Calculated properties

bare Mo(110), one impact of a neutral 5 eV F atom, incident along the normal, on a line that passes 0.87 Å from Mo at the top and 0.84 Å from Mo 2.1 Å below the top, slab at 0 K | PBEsol on r2SCAN geometries (remark: not checked against measurements; one trajectory, not a mean) | lasting energy change (of the relaxed slab holding the F and whatever left it, at rest, over the untouched slab and the free projectile): -5.27 eV
SiO2(101) (α-cristobalite), 4.9 nm⁻² single silanols + 4.9 nm⁻² added HCl, one impact of a neutral 25 eV Ar atom, along the surface normal, aiming point 0.1 Å from the uppermost Si atom, trajectory missing Cl 2.3 Å above the top by 1.42 Å and H 0.8 Å above the top by 0.07 Å, 0 K slab | RPBE on r2SCAN geometries (remark: not checked against measurements; one trajectory, not a mean) | lasting energy change (of the relaxed slab and whatever left it, at rest, over the untouched slab and the free projectile): 0.57 eV